Computed values

A $\mathrm{Rh_{Ga}}$ center in GaN (charge +1, spin 1/2, about C1 symmetry, nucleus: Ga with 4 N at 1.93 to 1.97 Å, 3.19 Å from the atom with the most spin) was studied in r²SCAN on HSE06 geometries (remark: the isotropic part lacks core polarization; in a test radical the isotropic part was over 25% off the all-electron value), where its isotropic ⁶⁹Ga hyperfine coupling a equals -26.9 MHz and its axial ⁶⁹Ga hyperfine coupling b (A∥ = a + 2b) equals -1.24 MHz.